DFT results

Within RPBE//rev-vdW-DF2, the reaction MoO2F2(g) + 8/3 BH3(g) → Mo(s) + 2/3 BF3(g) + 2 BH2OH(g) + H2(g) (remark: this method missed its lab check, putting depositions too far uphill) is found to have an electronic reaction energy of -4.42 eV, a reaction free energy with each gas at 1 bar (200 °C) of -4.05 eV, a reaction free energy with each gas at 1 bar (300 °C) of -4.02 eV and a reaction free energy with each gas at 1 bar (400 °C) of -3.99 eV.